[SevenNet-l3i5 (machine-learned potential)] tetragonal La₂CoFeO₆ (No. 123): lowest optical-branch frequency at the BZ center (negative for an imaginary mode) = -25.24 cm-1
[DFT (PBE)] trigonal CdHgSSe (No. 156): lowest optical-branch frequency at the BZ center (negative for an imaginary mode) = 28.88 cm-1
[MACE-MPA-0 (machine-learned potential)] rhombohedral Ga₅NP₄ (No. 160): lowest optical-branch frequency at the BZ center (negative for an imaginary mode) = 53.26 cm-1
[SevenNet-l3i5 (machine-learned potential)] orthorhombic IrNi₃Si₄ (No. 26): lowest optical-branch frequency at the BZ center (negative for an imaginary mode) = 66.98 cm-1
[SevenNet-0 (machine-learned potential)] trigonal KLiSO (No. 156): lowest optical-branch frequency at the BZ center (negative for an imaginary mode) = -45.04 cm-1
[DFT (PBEsol)] Pb2NI (R-3m): lowest optical-branch frequency at the BZ center (negative for an imaginary mode) = 41.79 cm-1
[DFT (PBE)] rhombohedral PbSnSeTe (No. 160), under 3 GPa: lowest optical-branch frequency at the BZ center (negative for an imaginary mode) = 47.02 cm-1
[PET-OMAD-S (machine-learned potential)] trigonal TaHfN (No. 157): lowest optical-branch frequency at the BZ center (negative for an imaginary mode) = 93.15 cm-1
[PET-OMat-S (machine-learned potential)] hexagonal MoRuSi (No. 189): lowest optical-branch frequency at the BZ center (negative for an imaginary mode) = 91.56 cm-1
[PET-MAD-S 1.6+D3(BJ) (machine-learned potential)] monoclinic Mo₄S₃Se₄Te (No. 8): lowest optical-branch frequency at the BZ center (negative for an imaginary mode) = 21.45 cm-1
[GFN1-xTB (tight binding)] Nb2SSe3 (P3m1): lowest optical-branch frequency at the BZ center (negative for an imaginary mode) = -38.27 cm-1
[DFT-LDA] hexagonal TaPBr (No. 187): lowest optical-branch frequency at the BZ center (negative for an imaginary mode) = 31.47 cm-1
[DFT (PBEsol)] rhombohedral ScAlO₃ (scandium aluminate) (No. 161), uniaxial strain ∥ [0001]: -3.6%: lowest optical-branch frequency at the BZ center (negative for an imaginary mode) = 235.2 cm-1, average high-frequency dielectric constant = 4.318, mean long-wavelength refractive index = 2.078, Δn (ne − no) = -0.086
[EAM (force field)] monoclinic W₃Mo₅ (No. 12): lowest optical-branch frequency at the BZ center (negative for an imaginary mode) = 113.9 cm-1
[MACE-MPA-0 (machine-learned potential)] ZrGeO4 (C2/m): lowest optical-branch frequency at the BZ center (negative for an imaginary mode) = 81.40 cm-1
[DFT (PBEsol)] cubic BaB₆ (barium hexaboride) (No. 221), -3.6% biaxial strain in (110), no Poisson relaxation: lowest optical-branch frequency at the BZ center (negative for an imaginary mode) = 192.5 cm-1